First-principles data

Within HISS, an interstitial O₂ molecule in amorphous In-Ga-Zn oxide (In:Ga:Zn = 3:2:1) (site: beside a void, species at charge 0: triplet O₂, metal bonds: none for one O and In at 2.39 Å for the other, Fermi level: CBM, reference: O₂ gas) (remark: a learned potential made the glass; not checked against measurements, and a related check on crystals missed; without dispersion; one site in one model) is found to have an E_form, charge state 0 of 1.67 eV, an E_form, charge state -1 of 0.10 eV and an E_form, charge state -2 of -1.09 eV.

Within optB88-vdW//rev-vdW-DF2, N adatom on Mo(110) (remark: the same calculation in rev-vdW-DF2 missed its lab check) is found to have a ΔE_f [NH₃(g)/H₂(g) reference] of -1.01 eV.

Within DD-PBE0, amorphous gallium zinc oxide (2:1 Ga:Zn) with one O replaced by F (O site, d(Ga–O) = 1.84, 1.86, 1.87 Å in the defect-free cell, E_F = E_CBM, chemical potentials from ½F₂ and ½O₂) (remark: a learned potential made the glass; not checked against measurements; one site in one model; the ion has left its site, so it's more like an interstitial near a neutral vacancy) is found to have an E_form, charge state -1 of 0.27 eV.

OH adsorbed on Ir(111) with an F precoverage of 13.6 nm⁻² (1.03 nm² surface supercell) was studied in optB88-vdW//rev-vdW-DF2 (remark: the same calculation in rev-vdW-DF2 missed its lab check on clean surfaces), where its ΔE_f [H₂O(g)/H₂(g) reference] equals -0.22 eV and its change in adsorption energy relative to the clean surface (positive = weaker binding) equals -0.40 eV.

dmpd adsorbed on Ru(10-15) (dmpd: 2,4-dimethylpentadienyl) was studied in r2SCAN+rVV10//rev-vdW-DF2 (remark: the same calculation in rev-vdW-DF2 missed its lab check), where its ΔE_f [CH₄(g)/H₂(g) reference] equals 3.53 eV.

a-Al₂O₃/a-SiO₂ interface with a nearby oxygen vacancy (2.6 Å inside amorphous Al₂O₃ from interface 1, site with 3 bonds to Al, E_F set at E_V of amorphous Al₂O₃, exchange with O₂ molecules) was studied in HISS (remark: one site in one model; a nearby site is lower; a lower state of another sort isn't counted; not converged with the cell's size; a lower structure may be missing; not checked against measurements), where its E_form(q = +2) equals -1.95 eV.

CH₃N(CH)CH₂CN(CH)CH₃ adsorbed on the Co (0001) facet was studied in rev-vdW-DF2 (remark: this method missed its lab check), where its ΔE_form with CH₄, NH₃ and H₂ gases as the energy reference equals 6.68 eV.

Cl on O's site in amorphous In-Ga-Zn oxide (In:Ga:Zn = 1:4:1) (at an O site originally bonded to Ga at 1.91 Å, Zn at 1.92 Å, In at 2.44 Å, Fermi level at the conduction band minimum, against ½Cl2 and ½O2) was studied in DD-PBE0 (remark: a learned potential made the glass; not checked against measurements; one site in one model; includes a lasting rearrangement of the glass), where its E_form, charge state -1 equals 3.05 eV.